A C atom (in C4H12N2Sn; bonded to 3 H and N; C-N 1.44 Å; one of 2 alike) of reacted Sn(NMe2)4 (split into C4H12N2Sn (on Al and N), C2H6N (on Al and N) and C2H6N (on Al)) on bare, unpassivated (101̄0) AlN (coverage 0.59 per nm²) was studied in PBEsol ΔSCF on r2SCAN+rVV10 geometries (remark: not checked against measurements; other products may be lower), where its core-level C 1s binding-energy shift (relative to C bonded to 3 H and N in gaseous Sn(NMe2)4) equals -1.25 eV.
Within PBEsol ΔSCF on r2SCAN+rVV10 geometries, a C atom (in C9H24HfN3; bonded to 3 H and N; one of 3 alike) of the adsorbed product of the step O-H* + Hf(NEtMe)4 → O-Hf(NEtMe)3* + HNEtMe on hydroxylated β-Ga₂O₃(010) at a terminal OH coverage of 5.8 nm⁻² and a bridging OH coverage of 5.8 nm⁻² (coverage 0.73 per nm²) (remark: not checked against measurements; the product may have lower forms) is found to have a core-level C 1s binding-energy shift (relative to C bonded to 3 H and N in gaseous Hf(NEtMe)4, a mean over 4 such atoms) of -1.01 eV.
Within RPBE ΔSCF on r2SCAN+rVV10 geometries, a C atom (in C6H7; bonded to 3 C, and to Ni of the surface) of reacted Pt(MeCp)Me3 (split into C2H6Pt (on Ni and Si), C6H7 (on Ni and Si) and CH3 (on Si)) on pristine NiSi(010) in the Pnma setting with b as the smallest lattice parameter (coverage 0.89 per nm²) (remark: not checked against measurements; the thin slab distorts; the surface is metastable, as it has a lower form; other products may be lower) is found to have a core-level C 1s binding-energy shift (relative to C bonded to 3 C and Pt in gaseous Pt(MeCp)Me3, after adding the adsorbate-free surface's work function) of -1.39 eV.
A C atom (in C9H17N2Zr; bonded to H, 2 C and Zr; one of 5 alike) of reacted ZrCp(NMe2)3 (split into C9H17FN2Zr (with F from the slab, with no bond to the surface) and C2H6N (on Si)) on α-cristobalite SiO₂(101) surface with 4.9 F atoms per nm² (coverage 0.61 per nm²) was studied in HSE06 ΔSCF on r2SCAN+rVV10 geometries (remark: not checked against measurements; other products may be lower), where its core-level C 1s binding-energy shift (relative to C bonded to H, 2 C and Zr in gaseous ZrCp(NMe2)3) equals 0.44 eV.
Within r2SCAN ΔSCF on r2SCAN+rVV10 geometries, a C atom (bonded to 3 H and C; 1.6 Å above the adsorbate-free surface's top heavy atom) of intact adsorbed acetylacetone (enol) on hydroxylated α-Al2O3(1-102), with 4.1 terminal OH and 4.1 bridging OH per nm² (coverage 0.82 per nm²) (remark: not checked against measurements; at best metastable, as a reacted form is lower) is found to have a core-level C 1s binding-energy shift (relative to C bonded to 3 H and C in gaseous Hacac, 1.49 Å from its heavy neighbour) of -1.04 eV, an initial-state part of the C 1s shift (relative to C bonded to 3 H and C in gaseous Hacac, 1.49 Å from its heavy neighbour) of 0.03 eV and a final-state (screening) part of the C 1s shift (relative to C bonded to 3 H and C in gaseous Hacac, 1.49 Å from its heavy neighbour) of -1.07 eV.
A C atom (in CH3; bonded to 3 H, and to Si of the surface) of reacted AlMeCl2 (split into AlCl3 (with Cl from the slab, with no bond to the surface) and CH3 (on Si)) on Cl–Si(100)(2×1) with one Si–Cl bond per dimer atom (coverage 0.85 per nm²) was studied in r2SCAN ΔSCF on r2SCAN+rVV10 geometries (remark: not checked against measurements; other products may be lower), where its core-level C 1s binding-energy shift (relative to C bonded to 3 H and Al in gaseous AlMeCl2) equals -0.73 eV, its initial-state part of the C 1s shift (relative to C bonded to 3 H and Al in gaseous AlMeCl2) equals 1.39 eV and its final-state (screening) part of the C 1s shift (relative to C bonded to 3 H and Al in gaseous AlMeCl2) equals -2.12 eV.
Within HSE06 ΔSCF, a C atom (bonded to 1 C at 1.65 Å and 3 Si at 1.89 to 2.00 Å; 2.1 Å from the defect's centre; 1.3 Å into the 4H-SiC from the interface at the Si face (0001) of 4H-SiC) at a regular C-C bond with added 2 F (charge -2; 0.2 Å into the amorphous SiO2 from the interface at the Si face (0001) of 4H-SiC) in a stack of atomistic model 4 of SiO₂ on the basal planes of 4H-SiC (remark: atoms' shifts narrowly missed their lab check; one small model of the interface; the passivant doesn't stay bonded at the defect) is found to have a core-level C 1s binding-energy shift (relative to the same atom without the defect) of -1.18 eV.
A C atom (in C6H18N3Zr; bonded to 3 H and N; one of 6 alike) of the adsorbed product of the step Zr(NMe2)4 → Zr(NMe2)3* + NMe2* on bare, unpassivated (100) TiN (coverage 0.86 per nm²) was studied in PBEsol ΔSCF on r2SCAN+rVV10 geometries (remark: not checked against measurements; the program warned about the relaxation's electronic state; the product may have lower forms; the hole is probably overscreened in this small cell), where its core-level C 1s binding-energy shift (relative to C bonded to 3 H and N in gaseous Zr(NMe2)4, a mean over 8 such atoms, after adding the adsorbate-free surface's work function) equals -1.56 eV.
A C atom (in C3H10NSi; bonded to 3 H and Si; one of 3 alike) of reacted SiMe3(NHSiMe3) (split into C3H9Si (on O) and C3H10NSi (on Hf)) on bare, unpassivated (1̄11) surface of the monoclinic polymorph of HfO₂ (coverage 0.76 per nm²) was studied in r2SCAN ΔSCF on r2SCAN+rVV10 geometries (remark: not checked against measurements; other products may be lower), where its core-level C 1s binding-energy shift (relative to C bonded to 3 H and Si in gaseous SiMe3(NHSiMe3)) equals -0.45 eV and its initial-state part of the C 1s shift (relative to C bonded to 3 H and Si in gaseous SiMe3(NHSiMe3)) equals 0.41 eV.
A C atom (bonded to 2 H, O and C; one of 4 alike) of intact adsorbed Si(OEt)4 on bare, unpassivated (1̄11) surface of the monoclinic polymorph of ZrO₂ (coverage 0.75 per nm²) was studied in PBEsol ΔSCF on r2SCAN+rVV10 geometries (remark: not checked against measurements), where its core-level C 1s binding-energy shift (relative to C bonded to 2 H, O and C in gaseous Si(OEt)4) equals -0.37 eV.
A C atom (bonded to 3 H and Pt, and to W of the surface) of intact adsorbed Pt(MeCp)Me3 on clean W(110) (coverage 0.88 per nm²) was studied in RPBE ΔSCF on r2SCAN+rVV10 geometries (remark: not checked against measurements; partly dissociated, with a bond stretched by over 18%; at best metastable, as a reacted form is lower), where its core-level C 1s binding-energy shift (relative to C bonded to 3 H and Pt in gaseous Pt(MeCp)Me3, after adding the adsorbate-free surface's work function) equals -0.95 eV.
Within RPBE ΔSCF on r2SCAN+rVV10 geometries, a C atom (in C10H9Co2O4; bonded to O and Co, and to 2 Ru and Al of the surface) of reacted dicobalt hexacarbonyl tert-butylacetylene (split into C10H9Co2O4 (on Al and Ru), 2 × CO (on Ru) and H (on Ru)) on bare, unpassivated (110) RuAl (coverage 1.00 per nm²) (remark: not checked against measurements; other products may be lower) is found to have a core-level C 1s binding-energy shift (relative to C bonded to O and Co in gaseous CCTBA, a mean over 6 such atoms, after adding the adsorbate-free surface's work function) of -2.93 eV.